clean (110) surface of tungsten, reaction ZrCp(NMe2)3 → C11H22N3Zr* + H* (by C-H scission; ZrCp(NMe2)3 = (cyclopentadienyl)tris(dimethylamido)zirconium) at a full inhibitor layer of (dimethylamino)trimethylsilane (bound by SiMe3(NMe2) → SiC5H14N* + ½ H2; 2.0 per nm²), simulation cell cross-section 1.48 nm²
functional: optB88-vdW//r2SCAN+rVV10
remark: not checked against measurements
transition-state level, with the zero of energy at the separated reactants: 0.71 eV
barrier height measured from the adsorbed state: 1.70 eV
transition-state energy difference between the inhibited and uninhibited surfaces (inhibited − uninhibited, each at its best site): 3.52 eV

TiN(111), with a full layer of O in the places of the next N, and H on one O in three, carrying the product of O-H* + Ru(dmbd)(CO)3 → O-Ru(CO)3(dmbd·H)*, reaction Ru(CO)3(dmbd·H)* + H2 → Ru(CO)2(dmbd·H)(H2)* + CO, simulation cell cross-section 0.93 nm²
functional: RPBE//r2SCAN+rVV10
remark: not checked against measurements
transition-state level, with the zero of energy at the separated reactants: 0.12 eV
ΔE_rxn (separated reactants → separated products): -0.13 eV